{"compound": "Li2HgZnGa2S6", "space_group": "C2", "method": "HSE06", "magnetic moment [μ_B/atom]": 0.00}